Simulation summary

At the RPA+ on r2SCAN's orbitals level, N migration by the interstitial mechanism in MgO (rock-salt, charge -1) (remark: this method missed its lab check) shows a 3D migration barrier of 1.27 eV.